First-principles data

aqueous half-reaction [CuI(H2O)4]⁺ + e⁻ ⇌ [CuI(H2O)3] + H2O | PBE0-D3(BJ)/SMD//B3LYP-D4 with 12 explicit outer waters (remark: the method's mean absolute error on like measurements is 0.19 V) | E°_red (vs. SHE) 0.54 V
gaseous SiHEt, name: ethylhydridosilicon | CCSD(T)//ωB97X-D3(BJ) | adiabatic electron affinity EA_ad 0.82 eV
α-cristobalite SiO2(101) with 4.9 Q³ silanols/nm², F atom (in F4H2NW; bonded to W; accepting 2 H bonds from O; one of 4 alike) of the adsorbed product of the step O-WF5* + NH3 → O-WF4(NH2)* + HF (earlier: WF6 binds at O-H and loses F as HF), coverage = 0.61/nm2 | PBEsol ΔSCF on r2SCAN+rVV10 geometries (remark: its lab check passed, but had no case like this; the product may have lower forms) | fluorine 1s ionisation energy referred to the adsorbate-free surface's vacuum level after calibration against a single measured line 691.31 eV
H-covered Si(110), reaction GeH4(g) + H* → GeH3* + H2(g) (exchange with a surface group; the molecule's Ge atom gives one of its own H atoms to the leaving group, and takes the surface's) at a surface Si atom, 1.25 nm² cell | transition-state theory on ωB97M-V//r2SCAN+rVV10 with a CCSD(T) cluster correction (remark: not checked against measurements) | common logarithm of the barrier-crossing frequency per free site, in s⁻¹, from the gas at 1 Torr and 400 °C -10.0 | common logarithm of the barrier-crossing frequency per free site, in s⁻¹, from the gas at 1 Torr and 600 °C -6.4 | common logarithm of the barrier-crossing frequency per free site, in s⁻¹, from the gas at 1 Torr and 800 °C -4.1 | common logarithm of the barrier-crossing frequency per free site, in s⁻¹, from the gas at 1 Torr and 1000 °C -2.5
outward diffusion of F at the Al-terminated γ-TiAl(110) surface, indices of the four-atom cell, 1.5 F atoms/nm², from its most stable site 2.15 to 5 Å deep to that up to 2.15 Å deep | BEEF-vdW on rescaled rev-vdW-DF2 geometries (remark: not checked against measurements) | energy barrier for the entire pathway, neglecting zero-point vibrational energy 0.33 eV
the gas-phase reaction AsH2(vinyl) → AsH3 + C2H2 | ωB97M(2)//PBE0-D3(BJ) (remark: not checked against measurements) | one-step enthalpy of the transition state relative to the reactants at 298 K 366.0 kJ/mol
gaseous W(CO)4(PF3), name: tetracarbonyl(trifluorophosphine)tungsten | ωB97M-V//ωB97X-D3(BJ) | W 5d weight in the hole orbital created by vertical ionization 65 % | O 2p weight in the hole orbital created by vertical ionization 21 % | C 2p weight in the hole orbital created by vertical ionization 12 % | root-mean-square (RMS) radius of the orbital from which the electron is removed in vertical ionization 1.9 Å
non-crystalline HfO2 with 6.7 surface OH groups per square nanometer, PCl3 adsorbed, 1.19 nm² supercell, gas pressure 10 Pa | transition-state theory on optB88-vdW//r2SCAN+rVV10 (remark: not checked against measurements; one patch of a glass that a learned potential made) | log10 of the equilibrium fractional coverage by the intact molecule at 250 °C, ignoring reactions -4.7
EtI adsorbed on bare Ru(0001), coverage 0.99 per nm², reacted: split into C2H5 (on Ru) and I (on Ru), 1 I-C bond opened | vdW-DF2 (remark: the same calculation in r2SCAN+rVV10 missed its lab check; other products may be lower) | reactive adsorption energy relative to the gas-phase molecule (negative = exothermic) -1.93 eV
gas-phase dissociative electron attachment e⁻ + HfCl3(NHtBu) → HfCl3 + NHtBu⁻ | PBE0-D3(BJ)//ωB97X-D3(BJ) (remark: not checked against measurements) | thermodynamic energy threshold E_thr at 0 K 3.83 eV
AlMe3 adsorbed on β-Si3N4(0001) with 6.0 F and 6.0 NH per nm², molecular adsorption, coverage 0.67 nm⁻² | HSE06-D3//r2SCAN+rVV10 (remark: not checked against measurements; at best metastable, as a reacted form is lower in r2SCAN+rVV10) | adsorption energy relative to ½ Al2Me6 -0.24 eV
6-cation-layer rutile (P42/mnm) TiO2(101) slab in vacuum, double-sided adsorption, 2 HF per side per (2×1) cell of 50 Å² | r2SCAN+rVV10 (remark: not checked against measurements; sensitive to the arrangement of H; the k-mesh can miss a band edge) | ionisation potential averaged over the two faces 7.80 eV | electron affinity referenced to the mean vacuum level of the two surfaces 5.34 eV | calculated band gap Eg (counting any surface states) 2.46 eV
pyrrole adsorbed on bare α-MoO3(010), molecular adsorption, coverage 0.77 nm⁻² | r2SCAN+rVV10 (remark: the gap nearly closes, so it's sensitive to the cell and method) | shortest H···O hydrogen-bond distance (adsorbate N-H donor) 2.09 Å | maximum change in C–C bond length upon adsorption 0.019 Å
solution-phase reaction SiF2(GeH3)2 + H2O → SiF2(OH)(GeH3) + GeH4 (solvent: water), 1 M in pure H2O, no dissociation, no explicit solvent waters | PBE0-D3(BJ)/SMD//B3LYP-D4 (remark: checked against only a few measurements) | change in Gibbs energy on reaction at 25 °C -97.4 kJ/mol
amorphous In-Ga-Zn oxide (In:Ga:Zn = 1:4:1), O atom (bonded to 3 Ga and 1 Zn at 1.88 to 2.11 Å), defect-free, quenched sample 1 | LAK on r2SCAN geometries (remark: such values missed their lab check; a learned potential made the glass) | C_Q (e²qQ/h) of ¹⁷O -1.81 MHz
SiH-covered Mo(110), 1.12 nm² surface supercell | optB88-vdW//rev-vdW-DF2 | E_f per adsorbate at 14.3 nm⁻² (average, referenced to SiH4(g) and H2(g)) -0.84 eV